Computed values

[r²SCAN+D3(BJ)] Sb₂PTe₃ (space group Cm, #8), uniaxially strained by +1% along [001] (remark: doubtful: the cells may differ in a second way, such as a distortion that only some of them made, so their differences needn't come from the stated change): energy relative to the unstrained cell = -1.142 meV/atom, uniaxial stress, positive in tension = 0.444 GPa
[HSE] ScAl₆GaN₈ (space group P3m1, #156): calculated smallest direct gap = 4.327 eV, median energy of the optical transitions = 9.741 eV
[BLYP] FeCo₄Si₂ (space group R3̄m, #166): density of states within about 0.2 eV of the Fermi level = 0.530 states/eV per atom, spin polarisation near the Fermi level = -22.05 %, largest spin moment on one atom = 2.547 μB
[LDA] MnRuBr₆ (space group C2/m, #12), (010) biaxial strain, ε = -0.8%: net magnetic moment = 0.74 μB per atom
[rev-vdW-DF2] ZrTe5 (space group Cmcm), -3% biaxial strain in the (001) plane: volume = 32.0 Å³ per atom
[r²SCANh] C₁₀H₉BrClNO₂ (space group P2₁, #4), at p = 2 GPa: calculated smallest direct gap = 4.753 eV
[HSEsol] C₁₈H₁₄O₂Se₂ (space group P1̄, #2): calculated smallest direct gap = 1.467 eV
[r²SCAN] RhCo₂CuAl₄ (space group R3̄m, #166): volume = 12.2 Å³ per atom